Computed values

NiCoSi<sub>2</sub> in No. 4, (100) surface plane, 13.2 Å film
functional: PBEsol
mean distance to the nearest neighbour: 2.261 Å
distance between the film's outermost nuclei: 12.37 Å
shortest distance between two atoms: 2.188 Å

boron subarsenide (B<sub>6</sub>As), (10-11) surface plane, 9.7 Å film
functional: r2SCAN
remark: doubtful: it includes the strain energy of another functional's geometry
surface energy: 2.83 J/m²